DFT results

## a-Si3N4 slab terminated by NH2 (4.3 nm⁻²) and NH (4.3 nm⁻²), tricarbonyl(2,3-dimethylbutadiene)ruthenium adsorbed, 1.16 nm² cell
HSE06-D3(BJ)//r2SCAN+rVV10 results
remark: not checked against measurements; one patch of a glass that a learned potential made; the slab has a lower form
molecular adsorption energy, E(surface + molecule) − E(surface) − E(molecule): -0.88 eV